DFT results

crystal & case & theory & remark & result \\
\hline
transition structure for gas-phase silyl-group transfer between TiI4 and SiHCl3 to form Ti(SiCl3)I3 and HI & along the singlet reaction coordinate & ωB97X-D3(BJ) & - & forming H–I bond length 1.66 angstrom; H–I Mayer bond order (forming bond) 0.73 \\
reactant complex of the gas-phase reaction HfI4 + cyclo[NHSiH2NHSiH2] → Hf(cyclo[NSiH2NHSiH2])I3 + HI & singlet; second reactant: a molecular model of a silazane ring of two Si; surface modeled: silicon nitride & ωB97X-D3(BJ) & - & H–I distance (bond formed in the reaction) 3.18 angstrom; Mayer bond order of the H–I bond formed in the reaction 0.00 \\
the transition state of the gas-phase reaction HfI4 + SiH3NHSiH3 → Hf(N(SiH3)2)I3 + HI & singlet path; second reactant: a molecular model of an imide bridge; surface modeled: silicon nitride & ωB97X-D3(BJ) & another of the model's groups binds in the highest saddle, which may lie too low & forming H–I bond length 1.68 angstrom; H–I Mayer bond order (forming bond) 0.80 \\
the transition state of the gas-phase reaction HfI4 + Si(OH)(NH2)3 → Hf(OSi(NH2)3)I3 + HI & singlet path; second reactant: a molecular model of a silanol on nitride; surface modeled: silicon nitride & ωB97X-D3(BJ) & another of the model's groups binds in the highest saddle, which may lie too low & forming H–I bond length 1.70 angstrom; H–I Mayer bond order (forming bond) 0.77 \\